1. HfGe2Si3N8 (Cm, monoclinic): DFT-LDA (remark: doubtful: it includes the strain energy of another functional's geometry) enthalpy of formation -1.13 eV atom⁻¹
2. GaSe, sheet: HSE06@PBE ionization energy 6.15 eV